First-principles data

1. tetragonal Cs2PtH4 in I4/mmm: DFT-PBEsol volume 23.1 Å³/atom
2. Ba2Mg3Ge in R-3m: OFR2 energy of formation -0.23 eV/atom